Computed values

PET-OMAD-S (machine-learned potential) run on Ca2HgNBi (P4/mmm, No. 123) finished: lowest Γ-point phonon frequency excluding acoustic modes (imaginary reported as negative) = 28.54 1/cm
MACE-MPA-0 (machine-learned potential) run on PtHfSi (Imm2, No. 44) finished: lowest Γ-point phonon frequency excluding acoustic modes (imaginary reported as negative) = 75.51 1/cm
rVV10 run on SO2 (P21, No. 4) finished: lowest Γ-point phonon frequency excluding acoustic modes (imaginary reported as negative) = 64.18 1/cm
EAM (force field) run on CoZr5 (P4/mmm, No. 123), [100]–[001] shear strain: +3% finished: lowest Γ-point phonon frequency excluding acoustic modes (imaginary reported as negative) = 74.46 1/cm
MACE-MPA-0+D3(BJ) (machine-learned potential) run on Ca5OSe4 (I-4m2, No. 119), fixed Cd5OSe4 cell finished: lowest Γ-point phonon frequency excluding acoustic modes (imaginary reported as negative) = -46.74 1/cm
SevenNet-l3i5 (machine-learned potential) run on AlCuTa2 (I4/mmm, No. 139) finished: lowest Γ-point phonon frequency excluding acoustic modes (imaginary reported as negative) = 105.6 1/cm
PET-OMat-S (machine-learned potential) run on HfZrW2V4Ge4 (I4mm) finished: lowest Γ-point phonon frequency excluding acoustic modes (imaginary reported as negative) = 14.48 1/cm
r2SCAN run on zinc-blende BeTe, -0.75% axial strain in the [110] direction finished: lowest Γ-point phonon frequency excluding acoustic modes (imaginary reported as negative) = 456.5 1/cm, mean κ_lat (T = 300 K) = 80.35 W/(m K), isotopically pure lattice thermal conductivity κ_pure at 300 K, averaged over x, y and z = 164.2 W/(m K)
Stillinger-Weber (force field) run on Cd3Zn2STe4 (Cm), -2.4% biaxial strain in the (010) plane finished: lowest Γ-point phonon frequency excluding acoustic modes (imaginary reported as negative) = 58.33 1/cm
SevenNet-l3i5 (machine-learned potential) run on PtRb2O2 (Immm, No. 71) finished: lowest Γ-point phonon frequency excluding acoustic modes (imaginary reported as negative) = 51.64 1/cm
HSE06 run on AlZnCuTi (Pmmm, No. 47) (remark: doubtful: it relaxed to a cell whose proportions differ from the given one's by over 8%) finished: lowest Γ-point phonon frequency excluding acoustic modes (imaginary reported as negative) = 118.4 1/cm
r2SCAN run on As2CuO4 (P4/ncc, No. 130) (remark: not the ground state) finished: lowest Γ-point phonon frequency excluding acoustic modes (imaginary reported as negative) = 35.74 1/cm
PET-OMAD-S+D3(BJ) (machine-learned potential) run on LuKTe2 (R-3m, No. 166) finished: lowest Γ-point phonon frequency excluding acoustic modes (imaginary reported as negative) = 89.72 1/cm
r2SCAN run on BiO2 (C2/c, No. 15) finished: lowest Γ-point phonon frequency excluding acoustic modes (imaginary reported as negative) = 55.78 1/cm, average ε_∞ = 6.285, isotropically averaged refractive index n(λ → ∞) = 2.507
r2SCAN run on Ta2Si3C5 (P3m1, No. 156) finished: lowest Γ-point phonon frequency excluding acoustic modes (imaginary reported as negative) = 61.68 1/cm
r2SCAN+D4 run on Al2Ca2Se5 (Ima2, No. 46) finished: lowest Γ-point phonon frequency excluding acoustic modes (imaginary reported as negative) = 20.59 1/cm